With RPBE + defect scattering theory, we obtain for N_i in Pt2Al3 in P-3m1 (remark: not checked against measurements) an orientationally averaged specific residual resistivity (dilute limit) of 25.7 μΩ cm per at.%.

Calculations on the (V_N + V_B) complex in zincblende BN (charge +1, spin 1/2, about Cs symmetry, nucleus: B with 4 N at 1.50 to 1.60 Å, 3.04 Å from the atom with the most spin, mean of 2 alike) with PBEsol on HSE06 geometries yield an a_iso(¹¹B) of -3.47 MHz, a ¹¹B anisotropic hyperfine constant b (A∥ = a + 2b) of 0.68 MHz, a ¹¹B quadrupolar coupling constant C_Q of -0.89 MHz and an atomic spin population (Voronoi partitioning) of 0.000 electrons.

Calculations on the gas-phase ion-pair formation e⁻ + Ni(MeCp)(allyl) → Ni(allyl)⁺ + MeCp⁻ + e⁻ with ωB97M-V//ωB97X-D3(BJ) (remark: not checked against measurements) yield a thermodynamic threshold (T = 0 K) of 8.82 eV.

With PBE0-D3(BJ)//ωB97X-D3(BJ), we obtain for the gas-phase ion-pair formation e⁻ + GaH(NMe3) → Ga(NMe3)⁺ + H⁻ + e⁻ (remark: not checked against measurements) a thermodynamic threshold (T = 0 K) of 6.92 eV.

Calculations on the ligand transfer F* + Si(CH3)4 → CH3* + SiF(CH3)3, which hands CH3 to a top Al atom (originally bonded to 6 F) on six-coordinate site of α-AlF3(01-12) (1.92 nm² supercell) with r²SCAN+rVV10 (remark: not checked against measurements; the product has a lower form) yield a reaction energy ΔE = E(separated products) − E(separated reactants) of 1.72 eV and an E_des of the gaseous product of 1.56 eV.

With ωB97M-V/SMD//B3LYP-D4, we obtain for the second transition state in the aqueous cleavage of the Ge-Ge bond of Ge(OH)2-Ge on an edge of a ten-atom cage cut from germanium and capped with H, as on a (100) face (a cluster model of germanium) by HF (3 further explicit waters, etchant at 1 mol/L, associative path; at this point: Ge-Ge breaks) a Ge–Ge(leaving group) Wiberg bond index of 0.10, an IAO partial charge of the central Ge of 1.34 e and a leaving-germanium IAO charge of -0.39 e.

Calculations on a Ga atom (bonded to 5 O at 1.85 to 2.02 Å) in InGaZnO4 in the amorphous phase (pristine structure from quench run 6) with r²SCAN with semicore states (remark: such values missed their lab check; a learned potential made the glass) yield a quadrupole interaction constant C_Q of the ⁷¹Ga nucleus of -8.7 MHz.

Calculations on Zn replacing Al near the interface of an amorphous Al2O3 layer on amorphous InGaZn4O7 (5.2 Å into the amorphous Al2O3 from interface 1, at a site bonded to 4 O, Fermi level at the VBM of amorphous InGaZn4O7, against hcp Zn and fcc Al) with r2SCAN (remark: one site in one model; not checked against measurements) yield an E^f (q = 0) of 5.59 eV and an E^f (q = -1) of 5.75 eV.

Calculations on the reaction C2H5S* → C2H5* + S* at a full inhibitor layer of ethanethiol (bound by EtSH → C2H5S* + ½ H2; 5.9 per nm²) on bare Mo(110) (1.54 nm² cell) with r²SCAN+rVV10 yield a net Bader charge of the reacting Mo atom at the TS of 0.26 e, a net Bader charge of the reacting C atom at the TS of -0.17 e and a net Bader charge of the reacting S atom at the TS of -0.75 e.

Calculations on polar Pca2₁ ZrO2 containing Ba on 3.12% of cation sites together with compensating O-site vacancies on 1.56% of O sites ((001) film, -2% biaxial strain, Zr31BaO63 SQS cell, homogeneous polarization switching with polar and spacer layers interchanged) with PBEsol (remark: not checked against measurements) yield an energy barrier for polarization reversal of 59.9 meV per formula unit, an energy of the polarization-reversed state with respect to the starting state, for a fixed dopant arrangement of 35.2 meV per formula unit and a ferroelectric polarization P_s along c, half of the total reversal 2P_s of 55.6 μC/cm².

With DD-PBE0 on HSE06 geometries, we obtain for the (V_N + Al_Si) complex in sinoite (Si2N2O) (charge +1, spin 1/2, about C1 symmetry, nucleus: Si with 1 O at 1.62 Å and 3 N at 1.71 to 1.75 Å, 2.89 Å from the atom with the most spin) (remark: this charge is never the stable one; not fully relaxed) an atomic spin population (Voronoi partitioning) of 0.006 electrons.

Calculations on vanadium-doped 2H-WS2 (P63/mmc) at a doping level of 7.7×10²⁰ atoms/cm³ (4.17% W-site substitution) (bulk layered crystal, periodic array of neutral dopants, at the undoped r2SCAN+rVV10 lattice, site symmetry -6m2) with r²SCAN+rVV10 (remark: not checked against measurements) yield an average V nearest-neighbor distance of 2.357 Å, a distance of V from the ideal lattice position of 0.00 Å and a mean bond distance between the atom to be replaced and its first neighbours in the perfect host crystal of 2.409 Å.

Calculations on Al(CH3)3/NiAl(110) (Al/Ni termination, acac precoverage 1.2 × 10¹⁴ cm⁻²) (1.64 nm² cell, acac: acetylacetonate) with optB88-vdW//rev-vdW-DF2 (remark: the same calculation in rev-vdW-DF2 missed its lab check on clean surfaces; the clean surface's cell may differ in width) yield a ΔΔE_ads vs. clean surface (positive = weaker binding) of -0.16 eV.

Calculations on dissociative ionization of gas-phase Si2H5 by electron impact to give SiH3SiH⁺ + H + 2e⁻ with PBE0-D3(BJ)//ωB97X-D3(BJ) (remark: not checked against measurements) yield a thermodynamic threshold (T = 0 K) of 11.25 eV.

With rev-vdW-DF2, we obtain for the surface reaction SiHCl* → SiCl* + H* on the Si-terminated PtSi(011) surface (axes b < a < c) (remark: not checked against measurements) an energy change of the surface reaction, each species adsorbed on its own of -0.47 eV.

Calculations on the reaction Ru(CH3)* → Ru* + CH3* on Ru(0001) with harmonic transition-state theory on rev-vdW-DF2 (remark: this method missed its lab check on barriers) yield a log10(k_1/s⁻¹), forward step, T = 200 °C of 6.4, a log10(k_1/s⁻¹), forward step, T = 300 °C of 7.3, a log10(k_1/s⁻¹), forward step, T = 400 °C of 8.0 and a log10 k_b (s⁻¹ per site, unit coverages) at 300 °C of 7.6.